C₉H₂₀N₂O₄ (space group P2₁, No. 4)
functional: r2SCAN+rVV10 shifted to the HSE06 gap
refractive index at 589 nm (nearly perpendicular to the ab plane): 1.56
refractive index at 589 nm (along b): 1.59
refractive index at 589 nm (at 8° from a): 1.60

TaInMg₂N₄ (space group I4̄2m, No. 121)
functional: DFT (r2SCAN)
mean Bader charge (Mg): 1.70 e
mean Bader charge (In): 1.52 e
mean Bader charge (Ta): 2.46 e
mean Bader charge (N): -1.85 e

Rh₃Ni₂Sr (space group P6/mmm, No. 191)
functional: DFT (r2SCAN)
mean spins with what they induce (Ni): 0.41 μB

ZrTe₃ (space group P2₁/m, No. 11)
functional: r2SCAN+rVV10
colour CIELAB (L*): 67
colour CIELAB (a*): 3
colour CIELAB (b*): 2
colour CIELAB (C*): 4

AgRuO4 (space group I41/a)
functional: DFT (r2SCAN)
bulk modulus: 57 GPa

Mg₂Cu₃SbO₆ (space group R3̄c, No. 167)
functional: DFT (r2SCAN)
electron mass (in the ab plane): 0.77 m_e
electron mass (along c): 0.55 m_e

NaRb₂AsBr₆ (space group P2₁/c, No. 14)
functional: r2SCAN+rVV10
distance to the next valence band: 0.00 eV

Mn7V5O16 (space group P21/c)
functional: r2SCAN+U
net magnetic moment: 0.0 μB per atom